Computed values

r2SCAN run on MgZr₂Ti in P4/mmm, tetragonal (remark: doubtful) finished: mean Fermi velocity = 2.645 10⁵ m/s
rMS-RPBEl run on NbVPd₂ in P4/mmm, tetragonal (remark: doubtful) finished: mean Fermi velocity = 4.043 10⁵ m/s
PBEsol run on L12 Pt₃Ag (remark: doubtful) finished: mean Fermi velocity = 4.036 10⁵ m/s
HSEsol run on Ca₂AgZn in P4/mmm, tetragonal (remark: doubtful) finished: mean Fermi velocity = 6.535 10⁵ m/s
WC run on rocksalt ZnTe (remark: doubtful) finished: mean Fermi velocity = 6.509 10⁵ m/s
rSCAN run on Ti3Sn in Pm-3m, +1% uniaxial strain along [111], other dimensions held (remark: doubtful) finished: mean Fermi velocity = 1.868 10⁵ m/s
PBEsol run on ScInSnAl in Pmmm, orthorhombic (remark: doubtful) finished: mean Fermi velocity = 5.954 10⁵ m/s
AM05 run on NbZn in P2₁/m, monoclinic (remark: doubtful) finished: mean Fermi velocity = 3.206 10⁵ m/s